Calculations on gaseous C2F5CH=CH2 (name: 3,3,4,4,4-pentafluoro-1-butene) with ωB97X-D3(BJ) yield a Hirshfeld partial charge on the CH2 unit of 0.07 e, a Hirshfeld partial charge on the CH unit of -0.03 e, a lowest Hirshfeld charge on any C atom not bonded to H of 0.11 e, a highest Hirshfeld (stockholder) charge on any C without a bound H of 0.19 e, a least positive Hirshfeld partial charge among the fluorine atoms of -0.07 e and a maximum Hirshfeld atomic charge q_max(F) of -0.06 e. Calculations on an unsupported (111) nanosheet comprising 4 cationic layers of orthorhombic Pca21-ZrO2 (polarized along c, with OH⁻ and H⁺ bound to the positive and negative surfaces respectively, each at a coverage of 1 per 46 Å²) with r²SCAN on r²SCAN+rVV10 geometries (remark: not checked against measurements; sensitive to the arrangement of H) yield a vacuum level (VL) offset of the +P face with respect to the −P face of 0.34 eV. With B2GP-PLYP-D3(BJ)//ωB97X-D3(BJ), we obtain for the gas-phase dissociation ZrCp(NH2)2 → Zr(NH2)2 + Cp (remark: not checked against measurements; a ground state's spin is unsure) a dissociation energy at 0 K of 4.79 eV. Calculations on the gas-phase dissociation RuH2F2 → RuH2F + F with PBE0-D3(BJ)//ωB97X-D3(BJ) (remark: not checked against measurements; a species has a lower, rearranged form) yield a dissociation energy at 0 K of 4.81 eV.